First-principles data

## InGaZnO4 (amorphous, low density, 5.53 g/cm³), Ga atom (bonded to 4 O at 1.84 to 1.91 Å), defect-free, melt-quenched sample 8
r2SCAN meta-GGA results
remark: such values missed their lab check; a learned potential made the glass
quadrupole interaction constant C_Q of the ⁷¹Ga nucleus: 12.5 MHz
electric field gradient asymmetry parameter: 0.82